Simulation summary

According to DFT-r2SCAN, TiTaNb3 (C2/m) has a shortest distance between two atoms of 2.776 Å.